DFT results

formula & symmetry & system & functional & result \\
\hline
Ca0.756Sn0.244Te & Fm-3m & random substitutional alloy & r2SCAN+rVV10 & average first-neighbour Sn–Te interatomic distance 3.19 Å; average first-neighbour Ca–Te interatomic distance 3.18 Å \\
CuIn0.5Al0.5Se2 & I-42d & random substitutional alloy & DFT-r2SCAN & average first-neighbour Al–Se interatomic distance 2.42 Å; average first-neighbour In–Se interatomic distance 2.60 Å \\
Sc0.75In1.25O3 & Ia-3 & random substitutional alloy & DFT-r2SCAN & average first-neighbour In–O interatomic distance 2.18 Å; average first-neighbour Sc–O interatomic distance 2.13 Å \\
ZnTe0.021O0.979 & P6_3mc & random substitutional alloy & DFT-r2SCAN & average first-neighbour Zn–O interatomic distance 1.98 Å; average first-neighbour Zn–Te interatomic distance 2.48 Å \\
Mo0.062In0.938N & P6_3mc & random substitutional alloy & DFT-r2SCAN & average first-neighbour In–N interatomic distance 2.17 Å; average first-neighbour Mo–N interatomic distance 2.01 Å \\
IrMg0.75Al2.25 & P6_3/mmc & random substitutional alloy & DFT-r2SCAN & average first-neighbour Ir–Al interatomic distance 2.68 Å; average first-neighbour Ir–Mg interatomic distance 2.77 Å; ⟨dNN(Al–Al)⟩ 2.80 Å; average first-neighbour Al–Mg interatomic distance 2.82 Å; ⟨dNN(Mg–Mg)⟩ 2.83 Å \\
CaSn0.5V0.5O3 & Pnma & random substitutional alloy & r2SCAN+U & average first-neighbour V–O interatomic distance 1.96 Å; average first-neighbour Sn–O interatomic distance 2.05 Å \\
B0.967Cr0.033As & F-43m & random alloy & DFT-r2SCAN & average first-neighbour B–As interatomic distance 2.08 Å; average first-neighbour Cr–As interatomic distance 2.32 Å \\
Ho0.75Gd0.25TaO4 & P2/c & random substitutional alloy & DFT-r2SCAN & average first-neighbour Gd–O interatomic distance 2.39 Å; average first-neighbour Ho–O interatomic distance 2.36 Å \\
AgInS0.2Te1.8 & I-42d & random substitutional alloy & r2SCAN+rVV10 & average first-neighbour Ag–Te interatomic distance 2.78 Å; average first-neighbour Ag–S interatomic distance 2.54 Å; average first-neighbour In–Te interatomic distance 2.80 Å; average first-neighbour In–S interatomic distance 2.53 Å \\
Sr2V0.25Ti0.75O4 & I4/mmm & random substitutional alloy & r2SCAN+U & average first-neighbour V–O interatomic distance 1.93 Å; average first-neighbour Ti–O interatomic distance 1.96 Å \\
ZrN0.267C0.733 & Fm-3m & random substitutional alloy & DFT-r2SCAN & average first-neighbour Zr–C interatomic distance 2.34 Å; average first-neighbour Zr–N interatomic distance 2.35 Å \\